Q: What does G0W0@ωB97X-D3(BJ)//ωB97X-D3(BJ) give for gaseous Sc(OAc)3 (name: tris(acetato)scandium) (remark: not checked against measurements)?
A: The IE of occupied level 1, numbered from the top with degenerate levels merged is 11.2 eV, the IE of occupied level 2, numbered from the top with degenerate levels merged is 11.4 eV, the IE of occupied level 3, numbered from the top with degenerate levels merged is 11.9 eV, the IE of occupied level 4, numbered from the top with degenerate levels merged is 12.3 eV, the IE of occupied level 5, numbered from the top with degenerate levels merged is 14.1 eV and the IE of occupied level 6, numbered from the top with degenerate levels merged is 14.7 eV.

Task: estimate the G0W0@ωB97X-D3(BJ)//ωB97X-D3(BJ) result for gaseous Fe(OH)(Me-amd) (name: (N,N'-dimethylacetamidinato)(hydroxo)iron) (remark: not checked against measurements).
Answer: IE of occupied level 1, numbered from the top with degenerate levels merged 7.7 eV, IE of occupied level 2, numbered from the top with degenerate levels merged 8.0 eV, IE of occupied level 3, numbered from the top with degenerate levels merged 8.0 eV, IE of occupied level 4, numbered from the top with degenerate levels merged 9.1 eV, IE of occupied level 5, numbered from the top with degenerate levels merged 9.7 eV and IE of occupied level 6, numbered from the top with degenerate levels merged 10.1 eV

Task: estimate the G0W0@ωB97X-D3(BJ)//ωB97X-D3(BJ) result for gaseous [LiCl]2 (name: lithium chloride dimer).
Answer: IE of occupied level 1, numbered from the top with degenerate levels merged 10.9 eV

Q: What does G0W0@ωB97X-D3(BJ)//ωB97X-D3(BJ) give for gaseous PdCp(NH2) (name: amido(cyclopentadienyl)palladium) (remark: not checked against measurements)?
A: The IE of occupied level 1, numbered from the top with degenerate levels merged is 7.5 eV, the IE of occupied level 2, numbered from the top with degenerate levels merged is 8.3 eV, the IE of occupied level 3, numbered from the top with degenerate levels merged is 8.8 eV, the IE of occupied level 4, numbered from the top with degenerate levels merged is 9.5 eV, the IE of occupied level 5, numbered from the top with degenerate levels merged is 10.0 eV and the IE of occupied level 6, numbered from the top with degenerate levels merged is 10.4 eV.

Q: What does G0W0@ωB97X-D3(BJ)//ωB97X-D3(BJ) give for gaseous SnH3(SiH3) (name: trihydrido(silyl)tin)?
A: The IE of occupied level 1, numbered from the top with degenerate levels merged is 10.3 eV.

Task: estimate the G0W0@ωB97X-D3(BJ)//ωB97X-D3(BJ) result for gaseous NiF(OH) (name: fluoro(hydroxo)nickel) (remark: not checked against measurements).
Answer: IE of occupied level 1, numbered from the top with degenerate levels merged 11.7 eV, IE of occupied level 2, numbered from the top with degenerate levels merged 12.0 eV, IE of occupied level 3, numbered from the top with degenerate levels merged 12.1 eV, IE of occupied level 4, numbered from the top with degenerate levels merged 12.2 eV, IE of occupied level 5, numbered from the top with degenerate levels merged 12.4 eV and IE of occupied level 6, numbered from the top with degenerate levels merged 12.7 eV

Task: estimate the G0W0@ωB97X-D3(BJ)//ωB97X-D3(BJ) result for gaseous WOCl4(AsH3) (name: (arsine)tetrachlorooxotungsten) (remark: not checked against measurements).
Answer: IE of occupied level 1, numbered from the top with degenerate levels merged 10.6 eV, IE of occupied level 2, numbered from the top with degenerate levels merged 10.9 eV, IE of occupied level 3, numbered from the top with degenerate levels merged 11.6 eV, IE of occupied level 4, numbered from the top with degenerate levels merged 11.7 eV, IE of occupied level 5, numbered from the top with degenerate levels merged 13.0 eV and IE of occupied level 6, numbered from the top with degenerate levels merged 13.1 eV

Q: What does G0W0@ωB97X-D3(BJ)//ωB97X-D3(BJ) give for gaseous MnCl(CO)4 (name: tetracarbonylchloromanganese) (remark: not checked against measurements)?
A: The IE of occupied level 1, numbered from the top with degenerate levels merged is 9.0 eV, the IE of occupied level 2, numbered from the top with degenerate levels merged is 9.1 eV, the IE of occupied level 3, numbered from the top with degenerate levels merged is 9.2 eV, the IE of occupied level 4, numbered from the top with degenerate levels merged is 10.9 eV, the IE of occupied level 5, numbered from the top with degenerate levels merged is 11.0 eV and the IE of occupied level 6, numbered from the top with degenerate levels merged is 11.8 eV.